First-principles data

DFT-r2SCAN gives Ti3WC (Pm-3m) a modulus of rigidity of 94.9 GPa and an elastic modulus of 245 GPa.
DFT-r2SCAN predicts that CrB-type manganese monoboride has a modulus of rigidity of 197 GPa and an elastic modulus of 469 GPa.
DFT-r2SCAN predicts that HgCd2ZnS4 (Pmn2_1) has a modulus of rigidity of 20 GPa and an elastic modulus of 54 GPa.
DFT-r2SCAN predicts that TiTa8V (R-3m) has a modulus of rigidity of 53 GPa and an elastic modulus of 145 GPa.
DFT-r2SCAN predicts that Ta6AuIn (P4/mmm) has a modulus of rigidity of 67 GPa and an elastic modulus of 179 GPa.
r2SCAN+rVV10 gives Sc4CuBi2 (P-4m2) a modulus of rigidity of 31 GPa and an elastic modulus of 81 GPa.
DFT-r2SCAN gives ZrTa3Re4 (Im-3m) a modulus of rigidity of 130 GPa and an elastic modulus of 336 GPa.
r2SCAN+rVV10 gives Sc2Bi (P4/nmm) a modulus of rigidity of 41 GPa and an elastic modulus of 104 GPa.